## Zn₆CdSe₇ (R3m, no. 160)
mBJ results
directionally averaged hole effective mass (harmonic mean): 0.622 m_0

## ordered CsSbTe₀.₅Se₁.₅ (P1, no. 1)
DFT-r2SCAN results
directionally averaged hole effective mass (harmonic mean): 2.406 m_0

## ordered Cd₀.₅Hg₀.₂₅Zn₀.₂₅S (Pm, no. 6)
DFT-PBEsol results
directionally averaged hole effective mass (harmonic mean): 0.266 m_0

## SnRaLiNaTe₄ (I4̄, no. 82)
DFT-r2SCAN results
directionally averaged hole effective mass (harmonic mean): 1.034 m_0
median optical transition energy: 4.678 eV

## NaCdBr3 (R-3)
DFT-PBEsol results
remark: doubtful
directionally averaged hole effective mass (harmonic mean): 1.448 m_0

## PbCd2Se3 (P21/m)
DFT (LDA) results
remark: doubtful: the gap is so narrow that the bands may be inverted
directionally averaged hole effective mass (harmonic mean): 0.401 m_0

## ordered Mg₀.₂Cd₀.₄Zn₀.₄O (C222, no. 21)
TPSS results
remark: doubtful
directionally averaged hole effective mass (harmonic mean): 1.664 m_0

## HfCuLa₃S₇ (P6₃, no. 173)
DFT-r2SCAN results
remark: doubtful: it relaxed to a cell whose proportions differ from the given one's by over 8%
directionally averaged hole effective mass (harmonic mean): 1.482 m_0
G_Hill: 18.47 GPa
E_VRH: 49.93 GPa
c11: 91.39 GPa
c12: 35.69 GPa

## C10H12O8 (P-1), at 6 GPa
mBJ results
remark: doubtful
directionally averaged hole effective mass (harmonic mean): 8.422 m_0

## ordered Ca₃Mo₀.₅W₁.₅O₉ (R3, no. 146)
DFT-r2SCAN results
remark: doubtful
directionally averaged hole effective mass (harmonic mean): 7.265 m_0

## ordered Li₄Sn₀.₅Si₀.₅O₄ (Amm2, no. 38)
DFT-PBEsol results
remark: doubtful
directionally averaged hole effective mass (harmonic mean): 5.828 m_0

## thiourea (CH4N2S) phase VI (Pnma), at 2 GPa
r2SCAN+D3(BJ)-ATM results
directionally averaged hole effective mass (harmonic mean): 1.726 m_0

## ordered MgPbP₁.₅As₀.₅ (C2, no. 5)
GLLB-SC results
directionally averaged hole effective mass (harmonic mean): 0.214 m_0

## Br (I4̄3m, no. 217)
r2SCAN+D3(BJ) results
directionally averaged hole effective mass (harmonic mean): 1.552 m_0

## Rb₂CsI₃Br₆ (C2/m, no. 12)
DFT-PBEsol results
remark: doubtful
directionally averaged hole effective mass (harmonic mean): 1.228 m_0

## W₂N₃Cl₃ (Pm, no. 6)
rev-vdW-DF2 results
remark: doubtful
directionally averaged hole effective mass (harmonic mean): 0.803 m_0

## K2CaPbBr6 (Fm-3m)
PBEsol+D3(BJ) results
directionally averaged hole effective mass (harmonic mean): 1.095 m_0

## Al₃PO₇ (R3m, no. 160)
PBEsol+D3(BJ) results
directionally averaged hole effective mass (harmonic mean): 2.829 m_0

## MnTlF₃ (Pm3̄m, no. 221), uniaxial strain ∥ [001]: +2%
mBJ results
remark: doubtful
directionally averaged hole effective mass (harmonic mean): 4.934 m_0

## ordered TiSi₀.₅Ge₀.₅O₄ (I4̄m2, no. 119), constrained to the Zr₂SiGeO₈ lattice
TPSS results
directionally averaged hole effective mass (harmonic mean): 2.669 m_0
median optical transition energy: 4.746 eV

## Cs2K2Mg4Sb3As (I4mm)
DFT (LDA) results
directionally averaged hole effective mass (harmonic mean): 0.475 m_0

## NbMn₂CoO₆ (P1, no. 1)
DFT-r2SCAN results
directionally averaged hole effective mass (harmonic mean): 2.910 m_0
G_Hill: 54.08 GPa
E_VRH: 145.7 GPa
maximum local spin moment: 4.201 Bohr magnetons
Poisson's ratio νH in the Hill approximation: 0.347
longitudinal acoustic velocity (polycrystalline average): 6.514 km/s

## SnC₂O₄ (C2/c, no. 15), -0.5% equibiaxial strain in (001)
rev-vdW-DF2 results
remark: doubtful
directionally averaged hole effective mass (harmonic mean): 1.393 m_0

## C₃₂H₂₂CuN₈O₄S₄ (P1, no. 1), at 2 GPa
rVV10 results
remark: doubtful: the gap is so narrow that the bands may be inverted
directionally averaged hole effective mass (harmonic mean): 2.093 m_0